Formula, Symmetry, System, Functional, Remark, Substitutional energy [eV]
GaPSSe3, "P1, triclinic", "substitutional tellurium on the sulfur site, 1 of 6 replaced", r2SCAN+D4, -, 0.95
Ba3ScTi2O9, "P-3m1, trigonal", "substitutional bismuth on the titanium site, 1 of 4 replaced", r²SCAN, -, 6.04
ordered Sn0.75Ge0.25S0.25Se1.75, "P3m1, trigonal", "substitutional bromine on the selenium site (site 6 of 7), 1 of 21 replaced", PBEsol+D3(BJ), doubtful: it includes the strain energy of another functional's geometry, -0.67
NbAs, I41md, "Cd substituting for Nb, 1 in 18", N12, doubtful, 3.81
ordered Sn0.5Si3Ge1.5C2, "P1, triclinic", "substitutional aluminum on the silicon site (site 1 of 6), 1 of 18 replaced", HSE, -, -1.83
YZnSn, "P63/mmc, hexagonal", "substitutional cadmium on the tin site, 1 of 12 replaced", HSE, doubtful, 1.03
Mg7Sn, I4/mmm, "Bi substituting for Sn, 1 in 9", GGA-PBEsol, -, 0.13
Cu2CdSiS4, Pmn21, "Sn substituting for Cu, 1 in 8", GGA-PBEsol, -, 2.33
ordered Si0.5Ge0.375Sn0.125, "C2, monoclinic", "substitutional lead on the tin site, 1 of 6 replaced", HSE, -, 0.75
BaAu3Ge, "C2/m, monoclinic", "substitutional arsenic on the germanium site, 1 of 6 replaced", PET-MAD-S 1.6 (machine-learned potential), -, -0.01
Ge3Zr2TiO9, "P3, trigonal", "substitutional gallium on the germanium site (site 2 of 3), 1 of 9 replaced", r²SCAN, -, 0.41
Nb3Al2C, "P4132, cubic", "substitutional zinc on the aluminum site, 1 of 8 replaced", HSE, doubtful: it includes the strain energy of another functional's geometry, 0.39
L10 VIr, "P4/mmm, tetragonal", "substitutional niobium on the vanadium site, 1 of 16 replaced", r²SCAN, -, 0.03
NiSi2, Fm-3m, "Be substituting for Ni, 1 in 8", r2SCAN+rVV10, doubtful: it includes the strain energy of another functional's geometry, 2.27
K3Ag2F7, "Ccce, orthorhombic", "substitutional zinc on the silver site, 1 of 4 replaced", r²SCAN, -, -3.80
Ta4Al2CN, "P-3m1, trigonal", "substitutional sulfur on the nitrogen site, 1 of 4 replaced", MACE-MPA-0 (machine-learned potential), -, 1.67
Hf2CrB6, P-31m, "Ti substituting for Hf, 1 in 6", HSE, -, -0.17
Nb4ZnAlC2, P-6m2, "O substituting for C, 1 in 8", GGA-PBEsol, -, -1.46
ordered In0.5Ga0.5Sb, "Pmn21, orthorhombic", "substitutional aluminum on the indium site (site 2 of 2), 1 of 8 replaced", GGA-PBEsol, -, -0.06
Gd2Sn2O7 (gadolinium stannate), "Fd-3m, cubic", "substitutional carbon on the oxygen site (next to 4 Gd), 1 of 28 replaced", SevenNet-0 (machine-learned potential), -, 8.16
Ta2Co, "I4/mcm, tetragonal", "substitutional gallium on the tantalum site, 1 of 16 replaced", PET-OMat-S (machine-learned potential), -, 0.72
TiCo2Al5, "I4/mmm, tetragonal", "substitutional ruthenium on the cobalt site, 1 of 8 replaced", GGA-PBEsol, -, 0.14
MgLaNi2As2, "C2/m, monoclinic", "substitutional indium on the magnesium site, 1 of 4 replaced", PET-OMat-S (machine-learned potential), -, 1.38
TaSi2 (tantalum disilicide), "P3112, trigonal", "substitutional bismuth on the tantalum site, 1 of 9 replaced", GGA-PBEsol, -, 6.11